DFT results

At the DD-RSH-CAM level, a N interstitial in alpha-O2Te (remark: a lower state may be missing; the host's gap may be too wide; this method missed its lab check) shows a trap level E_t − E_v (+3/0) of 2.02 eV and a trap depth E_c − E_t (+3/0) of 2.91 eV.

At the rev-vdW-DF2 level, the band of the scissor of SiH2 bonded to C and Si (one mode per cell) at the reacting site after the step SiH3CH3(g) → SiH2CH3* + H* (at two bonded surface atoms (bare Si and bare Si)) on otherwise H-terminated Si(110) (1.3 nm² cell) (remark: the product may have lower forms) shows a harmonic frequency of 901 cm-1.

At the DFT-r2SCAN level, an O atom (neighbours Ga at 1.85 Å (which has 3 O), Ga at 1.93 Å (4 O), Ga at 2.04 Å (5 O); 2.67 Å from the defect) at an O vacancy (charge +1; the missing O was bonded to 3 Ga; nearest metals Ga at 1.7 Å, Ga at 1.8 Å, Ga at 2.3 Å, Ga at 2.7 Å and Ga at 3.4 Å) in amorphous In-Ga oxide (In:Ga = 1:5) (remark: not checked against measurements; a learned potential made the glass; the structure isn't a minimum in HSE06; this form is never the stable one in HSE06) shows an isotropic hyperfine interaction constant of the ¹⁷O nucleus of -62.0 MHz, a smallest-magnitude principal component of the oxygen-17 hyperfine interaction of -45.1 MHz, an intermediate-magnitude principal value of the ¹⁷O hyperfine tensor of -46.3 MHz and an oxygen-17 principal hyperfine parameter A of largest magnitude of -94.6 MHz.

According to DFT-r2SCAN, a Cl interstitial in W (No. 229) (most stable site, Cl next to 4 W, Cl taken from HCl with release of H2) (remark: not checked against measurements) has a heat of solution without zero-point correction of 9.36 eV and a solution energy E_sol including zero-point energy of 9.40 eV.

According to DFT-r2SCAN, an In atom (bonded to 5 O and 1 H; to 6 O without the defect; 2.16 Å from the defect) at an O vacancy holding one H (charge -1; as H on metal; the missing O was bonded to 4 In; nearest metals In at 1.9 Å, In at 2.2 Å, In at 2.3 Å, In at 2.7 Å and Zn at 2.9 Å) in indium zinc oxide (amorphous, 1 In per 2 Zn) (remark: not checked against measurements; a learned potential made the glass; it may ionize in a larger cell; metals trap two of the electrons, and in HSE06 such forms are almost never as stable as charge +1; without the cell's charged background, about 0.2 eV higher per unit of positive charge; with the core hole its sign may differ) has an initial-state contribution to the In 1s binding energy shift from the average over In atoms in the defect-free film of -0.07 eV and an In 1s binding energy shift without final-state effects, relative to the same atom in the absence of the defect of -0.22 eV.

At the LC-ωPBE-D3(BJ)/SMD//B3LYP-D4 level, hydrolysis of the Sc–O bond in the Sc2O3 cluster model Sc(OH)F(H2O)-OSc(OH)2(H2O) by H2O in aqueous solution (3 further explicit waters, in pure water, hydrolysis) (remark: this method missed its lab check; includes the metal's uptake of water; the metal may hold too few waters; forms with a further bridge, which can be much lower, were left out) shows a ΔG(separated reactants → reactant complex) at 25 °C of -46.8 kJ/mol, a relative Gibbs free energy of the Sc–O cleavage TS at 25 °C (separated reactants = 0) of -4.2 kJ/mol and a G(product complex) − G(separated reactants) at 25 °C of -29.8 kJ/mol.

According to DFT-HSE06, hydrogen interstitial near the heterointerface of an amorphous HfO2 film on amorphous Al2O3 (0.8 Å into the amorphous Al2O3 from interface 2, bonded to 1 O at charge +1, bonded to 2 Hf at charge -1, Fermi level at the VBM of amorphous HfO2, against H2 molecules) (remark: one site in one model; its depth differs with its charge; not checked against measurements) has a ΔE_f, charge state +1 of -2.96 eV.

At the r²SCAN+rVV10 level, AlCl3 on OH/H-terminated GaN(10-10), one OH per top Ga and one H per top N (coverage 1.01 per nm², intact) (remark: at best metastable, as a reacted form is lower in r2SCAN+rVV10) shows a net charge of the adsorbed species by Bader partitioning of 0.01 e and an adsorption-induced change in vacuum level, ΔE_vac of 1.07 eV.